DFT results

compound & symmetry & case & measured & functional & ionization potential [eV] \\
\hline
zincblende CdSe(110) slab & F-43m & 8.6 Å film & CdSe (phase not stated): ionisation energy = 6.62 eV (single crystal, (110) face, 1x1 surface) & PBE0@PBE & 6.64 \\